Computed values

crystal, space group, system, functional, result
Bi2Sb2SeSTe4, P2/m, -, r2SCAN+D3(BJ), lowest zone-centre optic mode frequency (negative when imaginary) 38.48 cm^-1
NaLiSn2Cl6, R3, -, r²SCAN, electron effective mass 1.10 m_0
KRb2TeH, P4/mmm, -, r2SCAN+D3(BJ)-ATM, "lowest zone-centre optic mode frequency (negative when imaginary) 46.20 cm^-1; direction-averaged optical dielectric constant 3.594; n_avg (long-wavelength limit, mean over directions) 1.896; double refraction (n_e − n_o) -0.011"
Ti2S3Te, P3m1, -, r2SCAN+D3(BJ), volume per atom 21.0 Å³/atom
TlInSeBr6, I-4, -, TM, volume per atom 29.9 Å³/atom
W3Mo3Nb4Ta2, Cm, -, SevenNet-l3i5 (machine-learned potential), K_0 232 GPa
orthorhombic ScGdO3, -, under uniaxial strain of -2% in the [001] direction, PBEsol, net magnetization 1.40 μB/atom
AuV2, C2/m, under uniaxial strain of -1.6% in the [001] direction, HSE06, volume per atom 14.5 Å³/atom